Relaxed structures from a DFT study of Al on Ga's site next to a vacancy of N in GaN (P63mc)

They can include metastable forms and reference structures, such as a clean host or a free molecule. Learned potentials proposed many of the starting structures, and made any amorphous part.

A periodic cell (AlGa77N77, charge +1), relaxed in HSE06:
155
Lattice="11.1438 -2.7574 5.1846 -1.592 -8.2721 10.3692 6.3679 -5.5148 -10.3692" pbc="T T T"
N 7.961 -6.436 -8.412
Ga 6.366 -7.357 -7.779
N 6.365 -7.358 -5.82
N 9.553 -7.355 -5.821
N 12.738 -7.355 -5.826
N 4.773 -4.595 -5.821
Ga 6.365 -9.199 -5.185
Ga 4.771 -6.437 -5.188
Ga 7.959 -6.448 -5.207
Ga 11.147 -6.436 -5.188
N 6.371 -9.184 -3.229
N 9.547 -9.182 -3.229
N 12.734 -9.191 -3.229
N 15.92 -9.191 -3.227
N 4.776 -6.434 -3.233
N 7.959 -6.396 -3.216
N 11.143 -6.434 -3.233
N 3.195 -3.678 -3.229
N 6.401 -3.695 -3.217
Al 7.959 -4.596 -2.811
Ga 4.777 -10.108 -2.593
Ga 7.96 -10.111 -2.593
Ga 11.141 -10.108 -2.593
Ga 14.327 -10.111 -2.593
Ga 12.738 -7.354 -2.594
Ga 15.918 -7.352 -2.595
Ga 6.363 -7.348 -2.597
Ga 9.556 -7.348 -2.597
Ga 4.78 -4.602 -2.597
N 6.371 -12.867 -0.637
N 4.782 -10.102 -0.638
N 7.961 -10.107 -0.638
N 11.139 -10.103 -0.638
N 14.325 -10.111 -0.638
N 3.189 -7.35 -0.639
N 12.732 -7.35 -0.638
N 6.38 -7.327 -0.641
N 9.54 -7.328 -0.641
N 4.806 -4.597 -0.641
N 11.114 -4.597 -0.641
N 3.189 -1.84 -0.638
Ga 4.78 -11.945 -0.001
Ga 7.963 -11.95 0
Ga 11.143 -11.946 -0.001
Ga 14.326 -11.95 0
Ga 3.185 -9.19 0
Ga 6.374 -9.188 0.001
Ga 9.547 -9.188 0.001
Ga 12.735 -9.191 0
Ga 4.773 -6.436 0.004
Ga 7.961 -6.42 0.01
Ga 11.146 -6.435 0.004
Ga 14.323 -6.433 0
Ga 3.191 -3.674 0.001
Ga 6.382 -3.684 0.009
Ga 9.537 -3.684 0.009
Ga 1.594 -0.918 0.001
N 7.962 -6.421 1.949
N 6.379 -3.683 1.948
N 9.543 -3.681 1.949
N 9.556 -14.71 1.953
N 4.777 -11.947 1.957
N 7.961 -11.948 1.957
N 11.144 -11.947 1.953
N 14.329 -11.949 1.954
N 3.179 -9.191 1.954
N 6.368 -9.186 1.953
N 9.551 -9.186 1.953
N 12.736 -9.19 1.954
N 1.589 -6.436 1.954
N 4.775 -6.435 1.953
N 11.148 -6.434 1.954
N 3.189 -3.679 1.953
Ga 6.368 -12.868 2.587
Ga 9.555 -12.868 2.588
Ga 12.736 -12.864 2.592
Ga 4.773 -10.107 2.588
Ga 7.96 -10.108 2.589
Ga 11.144 -10.108 2.591
Ga 14.326 -10.112 2.59
Ga 3.18 -7.354 2.593
Ga 6.364 -7.351 2.593
Ga 9.559 -7.352 2.594
Ga 12.743 -7.355 2.593
Ga 1.592 -4.598 2.591
Ga 4.774 -4.6 2.594
Ga 7.962 -4.594 2.613
Ga 11.148 -4.599 2.595
Ga 3.186 -1.841 2.59
Ga 6.372 -1.834 2.593
N 14.331 -15.624 4.546
N 9.554 -12.869 4.547
N 12.737 -12.867 4.547
N 1.58 -10.11 4.547
N 4.772 -10.108 4.547
N 7.96 -10.108 4.547
N 11.145 -10.109 4.546
N 3.183 -7.353 4.547
N 9.555 -7.351 4.545
N 12.748 -7.352 4.547
N 6.371 -7.35 4.544
N 1.591 -4.597 4.546
N 4.778 -4.594 4.545
N 11.145 -4.594 4.546
N 6.367 -12.868 4.557
N 7.962 -4.594 4.554
Ga 12.738 -14.705 5.184
Ga 4.765 -11.942 5.162
Ga 7.97 -11.943 5.162
Ga 11.147 -11.947 5.183
Ga 3.176 -9.189 5.183
Ga 6.366 -9.187 5.181
Ga 9.555 -9.189 5.184
Ga 12.737 -9.191 5.185
Ga 1.59 -6.436 5.185
Ga 4.775 -6.434 5.184
Ga 7.962 -6.434 5.189
Ga 11.149 -6.434 5.185
Ga 3.183 -3.681 5.184
Ga 6.368 -3.676 5.189
Ga 9.556 -3.674 5.19
N 12.734 -14.706 7.138
N 11.132 -11.951 7.14
N 3.188 -9.199 7.14
N 6.366 -9.191 7.136
N 9.544 -9.2 7.14
N 1.592 -6.435 7.139
N 4.774 -6.432 7.138
N 7.96 -6.436 7.14
N 11.143 -6.438 7.139
N 7.926 -11.968 7.152
Ga 9.548 -12.874 7.772
Ga 12.731 -12.868 7.775
Ga 1.592 -10.111 7.776
Ga 4.781 -10.109 7.772
Ga 7.952 -10.109 7.772
Ga 11.141 -10.111 7.776
Ga 0.001 -7.353 7.779
Ga 3.185 -7.355 7.776
Ga 9.55 -7.357 7.776
Ga 6.366 -7.349 7.775
N 4.791 -10.133 9.728
N 7.944 -10.134 9.728
N 11.138 -10.113 9.73
N 3.188 -7.359 9.731
N 6.366 -7.356 9.73
N 9.546 -7.363 9.732
Ga 11.136 -11.946 10.371
Ga 3.185 -9.196 10.37
Ga 6.367 -9.187 10.373
Ga 9.551 -9.199 10.371
N 11.142 -11.951 12.322
N 6.369 -9.19 12.322
N 9.551 -9.192 12.323
Ga 7.959 -10.104 12.963

A periodic cell (AlGa77N77, charge +3), relaxed in HSE06:
155
Lattice="11.1438 -2.7574 5.1846 -1.592 -8.2721 10.3692 6.3679 -5.5148 -10.3692" pbc="T T T"
N 7.952 -6.444 -8.428
Ga 6.364 -7.367 -7.76
N 9.55 -7.35 -5.832
N 12.739 -7.351 -5.824
N 6.369 -7.349 -5.82
N 4.772 -4.598 -5.82
Ga 6.381 -9.194 -5.192
Ga 4.778 -6.468 -5.152
Ga 7.96 -6.466 -5.153
Ga 11.144 -6.432 -5.191
N 6.367 -3.678 -3.256
N 6.39 -9.172 -3.24
N 9.556 -9.186 -3.234
N 12.739 -9.188 -3.234
N 15.923 -9.201 -3.246
N 4.776 -6.435 -3.221
N 7.961 -6.427 -3.224
N 11.128 -6.424 -3.241
N 3.187 -3.682 -3.221
Ga 4.779 -10.011 -2.654
Ga 14.29 -10.161 -2.595
Ga 7.973 -10.104 -2.596
Ga 11.139 -10.112 -2.594
Ga 9.547 -7.354 -2.587
Ga 12.67 -7.358 -2.593
Ga 6.374 -7.339 -2.581
Ga 4.78 -4.596 -2.588
Ga 7.958 -4.59 -2.589
Ga 15.575 -7.549 -2.464
N 6.359 -12.861 -0.652
Al 4.776 -11.948 -0.749
N 4.776 -10.121 -0.653
N 7.959 -10.112 -0.639
N 11.144 -10.106 -0.642
N 14.331 -10.103 -0.647
N 3.183 -7.357 -0.633
N 6.366 -7.36 -0.633
N 9.552 -7.355 -0.639
N 12.74 -7.35 -0.646
N 4.778 -4.597 -0.641
N 7.953 -4.597 -0.643
N 11.143 -4.601 -0.639
N 3.179 -1.835 -0.632
Ga 7.959 -11.943 -0.024
Ga 11.142 -11.941 -0.008
Ga 14.315 -11.945 -0.009
Ga 6.373 -9.197 -0.023
Ga 9.555 -9.189 -0.001
Ga 12.73 -9.19 0.001
Ga 4.776 -6.433 -0.006
Ga 7.963 -6.435 -0.008
Ga 11.137 -6.437 0.004
Ga 14.299 -6.417 0.033
Ga 3.183 -3.683 -0.01
Ga 6.366 -3.679 0.001
Ga 9.547 -3.692 -0.011
Ga 1.585 -0.92 -0.025
N 7.968 -11.937 1.942
N 11.156 -11.937 1.948
N 14.313 -11.926 1.944
N 3.171 -9.192 1.941
N 6.381 -9.196 1.942
N 7.973 -6.434 1.947
N 3.183 -3.696 1.945
N 9.548 -3.7 1.944
N 9.541 -14.702 1.954
N 9.547 -9.194 1.954
N 12.731 -9.184 1.952
N 1.571 -6.43 1.956
N 4.777 -6.444 1.953
N 11.146 -6.437 1.954
N 6.366 -3.679 1.955
Ga 9.615 -12.869 2.594
Ga 12.737 -12.86 2.588
Ga 7.979 -10.101 2.616
Ga 11.145 -10.1 2.595
Ga 14.314 -10.09 2.599
Ga 9.561 -7.356 2.595
Ga 12.731 -7.353 2.6
Ga 3.157 -7.297 2.591
Ga 6.396 -7.302 2.594
Ga 1.584 -4.592 2.59
Ga 4.781 -4.6 2.592
Ga 7.954 -4.603 2.591
Ga 11.143 -4.608 2.59
Ga 3.215 -1.892 2.59
Ga 6.355 -1.845 2.59
Ga 6.712 -13.064 2.723
Ga 4.776 -9.717 2.724
N 14.336 -15.618 4.53
N 9.551 -12.862 4.544
N 12.737 -12.867 4.546
N 1.595 -10.112 4.55
N 11.143 -10.111 4.548
N 3.19 -7.359 4.538
N 6.372 -7.358 4.543
N 9.555 -7.354 4.549
N 1.599 -4.593 4.541
N 4.779 -4.597 4.543
N 7.964 -4.593 4.548
N 11.144 -4.594 4.548
N 6.377 -12.868 4.553
N 4.778 -10.103 4.555
N 7.964 -10.108 4.556
N 12.733 -7.353 4.551
Ga 12.736 -14.701 5.157
Ga 14.326 -11.952 5.16
Ga 4.777 -11.948 5.179
Ga 7.99 -11.924 5.224
Ga 11.147 -11.94 5.191
Ga 3.154 -9.177 5.218
Ga 6.404 -9.178 5.224
Ga 9.564 -9.184 5.196
Ga 12.73 -9.191 5.182
Ga 1.603 -6.425 5.175
Ga 4.781 -6.431 5.185
Ga 7.97 -6.435 5.183
Ga 11.143 -6.437 5.187
Ga 3.191 -3.681 5.185
Ga 6.368 -3.677 5.177
Ga 9.557 -3.677 5.157
N 12.726 -14.695 7.123
N 11.147 -11.948 7.147
N 3.185 -9.192 7.149
N 7.964 -6.453 7.139
N 1.62 -6.427 7.128
N 4.784 -6.433 7.135
N 11.136 -6.428 7.147
N 7.961 -11.94 7.156
N 6.371 -9.198 7.156
N 9.551 -9.193 7.152
Ga 0.086 -7.401 7.715
Ga 9.55 -12.866 7.783
Ga 12.721 -12.86 7.795
Ga 1.601 -10.124 7.788
Ga 4.776 -10.117 7.781
Ga 7.967 -10.104 7.806
Ga 11.132 -10.11 7.796
Ga 3.206 -7.351 7.782
Ga 6.363 -7.357 7.781
Ga 9.555 -7.364 7.795
N 4.77 -10.115 9.728
N 3.179 -7.351 9.734
N 6.363 -7.349 9.729
N 7.966 -10.106 9.77
N 11.138 -10.106 9.765
N 9.552 -7.359 9.764
Ga 11.134 -11.958 10.364
Ga 3.183 -9.191 10.363
Ga 6.352 -9.186 10.357
Ga 9.551 -9.191 10.407
N 11.151 -11.975 12.316
N 6.341 -9.181 12.313
N 9.553 -9.189 12.48
Ga 7.877 -10.157 12.896

A periodic cell (AlGa77N77, charge +2, net moment 1 μB), relaxed in HSE06:
155
Lattice="11.1438 -2.7574 5.1846 -1.592 -8.2721 10.3692 6.3679 -5.5148 -10.3692" pbc="T T T"
N 7.95 -6.43 -8.423
Ga 6.367 -7.364 -7.767
N 6.37 -7.351 -5.822
N 9.552 -7.35 -5.827
N 12.742 -7.351 -5.823
N 4.778 -4.595 -5.818
Ga 6.374 -9.195 -5.19
Ga 4.778 -6.454 -5.167
Ga 7.961 -6.454 -5.167
Ga 11.146 -6.433 -5.187
N 6.376 -9.184 -3.234
N 9.555 -9.188 -3.233
N 12.74 -9.189 -3.233
N 15.929 -9.187 -3.24
N 4.777 -6.433 -3.226
N 7.962 -6.431 -3.227
N 11.144 -6.43 -3.235
N 3.186 -3.679 -3.226
N 6.368 -3.677 -3.238
Ga 4.776 -10.07 -2.639
Ga 7.968 -10.106 -2.598
Ga 11.143 -10.11 -2.594
Ga 14.309 -10.13 -2.591
Ga 9.553 -7.353 -2.59
Ga 12.709 -7.359 -2.59
Ga 6.371 -7.347 -2.588
Ga 4.778 -4.595 -2.588
Ga 7.96 -4.594 -2.588
Ga 15.767 -7.441 -2.525
N 6.348 -12.856 -0.636
N 4.776 -10.133 -0.637
N 7.96 -10.111 -0.641
N 11.145 -10.108 -0.641
N 14.331 -10.106 -0.642
N 3.187 -7.359 -0.636
N 6.365 -7.361 -0.635
N 9.552 -7.354 -0.639
N 12.74 -7.351 -0.642
N 4.776 -4.596 -0.638
N 7.956 -4.598 -0.639
N 11.144 -4.598 -0.638
N 3.179 -1.833 -0.635
Al 4.776 -11.949 -0.433
Ga 7.962 -11.941 -0.015
Ga 11.142 -11.944 -0.005
Ga 14.321 -11.947 -0.007
Ga 6.376 -9.194 -0.014
Ga 9.556 -9.189 -0.002
Ga 12.734 -9.191 0.001
Ga 4.776 -6.433 -0.003
Ga 7.961 -6.436 -0.004
Ga 11.141 -6.435 0.001
Ga 14.311 -6.423 0.018
Ga 3.183 -3.679 -0.004
Ga 6.367 -3.678 0.001
Ga 9.549 -3.684 -0.007
Ga 1.586 -0.925 -0.014
N 7.952 -11.942 1.946
N 3.182 -9.202 1.945
N 6.37 -9.204 1.946
N 9.546 -14.704 1.954
N 11.142 -11.944 1.95
N 14.32 -11.94 1.951
N 9.548 -9.194 1.953
N 12.734 -9.189 1.953
N 1.586 -6.436 1.954
N 4.776 -6.439 1.953
N 7.962 -6.438 1.951
N 11.144 -6.437 1.953
N 3.182 -3.681 1.95
N 6.366 -3.678 1.955
N 9.549 -3.687 1.951
Ga 9.578 -12.872 2.595
Ga 12.732 -12.864 2.586
Ga 7.972 -10.104 2.605
Ga 11.144 -10.106 2.593
Ga 14.322 -10.101 2.594
Ga 9.556 -7.355 2.593
Ga 12.734 -7.354 2.595
Ga 3.175 -7.327 2.594
Ga 6.377 -7.329 2.595
Ga 1.59 -4.596 2.591
Ga 4.777 -4.596 2.592
Ga 7.955 -4.6 2.59
Ga 11.143 -4.604 2.588
Ga 3.201 -1.86 2.594
Ga 6.362 -1.843 2.59
Ga 6.522 -12.956 2.661
Ga 4.776 -9.932 2.661
N 14.347 -15.613 4.547
N 9.55 -12.865 4.544
N 12.736 -12.867 4.544
N 1.594 -10.111 4.548
N 7.962 -10.109 4.55
N 11.144 -10.11 4.546
N 3.188 -7.357 4.543
N 6.371 -7.355 4.545
N 9.554 -7.353 4.546
N 12.736 -7.354 4.548
N 1.596 -4.595 4.544
N 4.779 -4.596 4.544
N 7.965 -4.591 4.547
N 11.144 -4.595 4.545
N 6.369 -12.866 4.553
N 4.778 -10.11 4.553
Ga 12.733 -14.699 5.169
Ga 4.777 -11.948 5.192
Ga 7.978 -11.935 5.205
Ga 11.144 -11.943 5.185
Ga 14.321 -11.95 5.17
Ga 3.167 -9.182 5.203
Ga 6.39 -9.181 5.205
Ga 9.56 -9.187 5.19
Ga 12.735 -9.192 5.182
Ga 1.597 -6.43 5.178
Ga 4.779 -6.432 5.186
Ga 7.966 -6.433 5.183
Ga 11.145 -6.439 5.184
Ga 3.188 -3.679 5.184
Ga 6.368 -3.677 5.181
Ga 9.557 -3.682 5.169
N 12.744 -14.699 7.129
N 11.147 -11.95 7.141
N 7.96 -11.946 7.146
N 3.185 -9.192 7.143
N 6.37 -9.193 7.146
N 9.552 -9.192 7.144
N 1.604 -6.431 7.135
N 4.78 -6.433 7.137
N 7.964 -6.437 7.138
N 11.142 -6.43 7.141
Ga 0.035 -7.372 7.731
Ga 9.552 -12.867 7.78
Ga 12.726 -12.862 7.788
Ga 1.597 -10.116 7.782
Ga 4.777 -10.112 7.781
Ga 7.964 -10.108 7.789
Ga 11.139 -10.11 7.783
Ga 3.195 -7.352 7.778
Ga 6.367 -7.352 7.778
Ga 9.553 -7.357 7.783
N 4.772 -10.111 9.731
N 7.961 -10.11 9.746
N 11.143 -10.109 9.743
N 3.177 -7.351 9.733
N 6.365 -7.351 9.73
N 9.552 -7.354 9.743
Ga 11.138 -11.952 10.365
Ga 3.183 -9.191 10.367
Ga 6.36 -9.189 10.361
Ga 9.551 -9.192 10.375
N 11.147 -11.959 12.321
N 6.357 -9.187 12.32
N 9.552 -9.191 12.371
Ga 7.926 -10.13 12.914

A periodic cell (AlGa77N77, charge +1), relaxed in HSE06:
155
Lattice="11.1438 -2.7574 5.1846 -1.592 -8.2721 10.3692 6.3679 -5.5148 -10.3692" pbc="T T T"
N 7.945 -6.411 -8.419
Ga 6.369 -7.358 -7.775
N 6.371 -7.354 -5.825
N 12.745 -7.35 -5.823
N 9.553 -7.349 -5.825
N 4.788 -4.589 -5.829
Ga 6.371 -9.194 -5.188
Ga 4.78 -6.438 -5.185
Ga 7.961 -6.438 -5.185
Ga 11.148 -6.433 -5.186
N 6.369 -9.191 -3.23
N 9.555 -9.19 -3.234
N 12.742 -9.188 -3.234
N 15.936 -9.167 -3.235
N 4.777 -6.433 -3.233
N 7.963 -6.432 -3.233
N 11.156 -6.434 -3.233
N 3.186 -3.678 -3.233
N 6.369 -3.676 -3.223
Ga 4.774 -10.099 -2.616
Ga 7.965 -10.108 -2.598
Ga 11.147 -10.108 -2.595
Ga 14.329 -10.103 -2.593
Ga 6.371 -7.35 -2.594
Ga 9.558 -7.352 -2.595
Ga 12.744 -7.356 -2.593
Ga 15.936 -7.345 -2.585
Ga 4.776 -4.596 -2.588
Ga 7.962 -4.597 -2.588
N 6.335 -12.849 -0.626
N 4.775 -10.149 -0.625
N 7.96 -10.111 -0.643
N 11.146 -10.109 -0.641
N 14.333 -10.106 -0.641
N 3.189 -7.363 -0.638
N 6.365 -7.363 -0.638
N 9.553 -7.353 -0.641
N 12.742 -7.352 -0.642
N 4.774 -4.596 -0.636
N 7.958 -4.599 -0.636
N 11.144 -4.596 -0.639
N 3.178 -1.831 -0.638
Al 4.776 -11.95 -0.221
Ga 7.956 -11.942 -0.006
Ga 11.139 -11.947 -0.004
Ga 14.326 -11.947 -0.006
Ga 6.372 -9.198 -0.006
Ga 9.555 -9.19 -0.005
Ga 12.737 -9.191 -0.002
Ga 4.776 -6.435 -0.001
Ga 7.96 -6.439 -0.002
Ga 11.145 -6.435 -0.004
Ga 14.327 -6.431 0
Ga 3.182 -3.675 -0.001
Ga 6.367 -3.677 0
Ga 9.55 -3.681 -0.003
Ga 1.585 -0.921 -0.005
N 7.929 -11.947 1.949
N 3.196 -9.217 1.95
N 6.356 -9.217 1.949
N 9.546 -14.704 1.953
N 11.131 -11.949 1.951
N 14.323 -11.948 1.954
N 9.547 -9.195 1.95
N 12.735 -9.193 1.952
N 1.597 -6.442 1.953
N 4.775 -6.438 1.953
N 7.954 -6.444 1.953
N 11.143 -6.437 1.951
N 3.18 -3.67 1.953
N 6.366 -3.678 1.955
N 9.549 -3.682 1.956
Ga 6.353 -12.861 2.6
Ga 9.543 -12.87 2.592
Ga 12.727 -12.865 2.587
Ga 4.776 -10.124 2.601
Ga 7.963 -10.109 2.595
Ga 11.142 -10.11 2.59
Ga 14.327 -10.107 2.59
Ga 3.189 -7.357 2.592
Ga 6.362 -7.357 2.593
Ga 9.552 -7.356 2.591
Ga 12.736 -7.355 2.59
Ga 1.593 -4.599 2.591
Ga 4.773 -4.595 2.59
Ga 7.954 -4.602 2.59
Ga 11.143 -4.602 2.588
Ga 3.183 -1.834 2.593
Ga 6.363 -1.84 2.59
N 6.359 -12.862 4.54
N 9.548 -12.866 4.543
N 12.735 -12.868 4.542
N 1.593 -10.11 4.544
N 4.778 -10.122 4.54
N 7.961 -10.11 4.545
N 11.145 -10.111 4.544
N 3.188 -7.358 4.544
N 6.37 -7.355 4.545
N 9.553 -7.353 4.545
N 12.738 -7.356 4.545
N 1.594 -4.597 4.545
N 4.779 -4.595 4.544
N 7.967 -4.589 4.546
N 11.145 -4.597 4.544
N 14.36 -15.607 4.559
Ga 12.739 -14.7 5.179
Ga 14.323 -11.955 5.179
Ga 4.777 -11.948 5.205
Ga 7.962 -11.944 5.185
Ga 11.141 -11.946 5.181
Ga 3.181 -9.192 5.185
Ga 6.375 -9.19 5.186
Ga 9.555 -9.19 5.185
Ga 12.738 -9.195 5.182
Ga 1.595 -6.435 5.179
Ga 4.778 -6.433 5.183
Ga 7.963 -6.433 5.182
Ga 11.145 -6.439 5.182
Ga 3.186 -3.676 5.181
Ga 6.37 -3.676 5.182
Ga 9.559 -3.679 5.179
N 12.767 -14.704 7.134
N 11.148 -11.951 7.136
N 7.96 -11.95 7.137
N 3.186 -9.193 7.137
N 6.369 -9.19 7.137
N 9.553 -9.192 7.139
N 1.594 -6.434 7.138
N 4.778 -6.433 7.137
N 7.966 -6.426 7.138
N 11.145 -6.432 7.137
Ga 9.553 -12.868 7.776
Ga 12.734 -12.867 7.779
Ga 1.595 -10.113 7.776
Ga 4.778 -10.108 7.781
Ga 7.961 -10.11 7.777
Ga 11.145 -10.111 7.776
Ga 0.011 -7.359 7.753
Ga 3.189 -7.353 7.774
Ga 9.553 -7.353 7.776
Ga 6.371 -7.349 7.774
N 4.773 -10.109 9.733
N 7.959 -10.112 9.734
N 11.144 -10.111 9.734
N 3.173 -7.351 9.731
N 6.365 -7.351 9.73
N 9.552 -7.353 9.734
Ga 11.142 -11.95 10.366
Ga 3.182 -9.19 10.368
Ga 6.365 -9.19 10.365
Ga 9.551 -9.193 10.364
N 11.144 -11.952 12.324
N 6.364 -9.191 12.324
N 9.55 -9.193 12.334
Ga 7.947 -10.118 12.938
